Simulation summary

r²SCAN predicts that Li₂PtH₄ (#139) has an electron effective mass for density of states calculations of 0.62 m0, a conduction-band effective DOS at 300 K of 1.2e+19 per cm³, a valence-band hole effective mass of 1.7 m0, a density-of-states mass m_d* for holes of 6.5 m0, an effective density of states for holes at T = 300 K of 4.2e+20 per cm³ and an energy spacing of the two uppermost valence bands of 0.40 eV.
r²SCAN predicts that Fr3GaF6 (Fm-3m) has an electron effective mass for density of states calculations of 0.37 m0, a conduction-band effective DOS at 300 K of 5.5e+18 per cm³, an energy separation to the next conduction band of 1.86 eV, a valence-band hole effective mass of 2.7 m0, a density-of-states mass m_d* for holes of 15 m0 and an effective density of states for holes at T = 300 K of 1.4e+21 per cm³.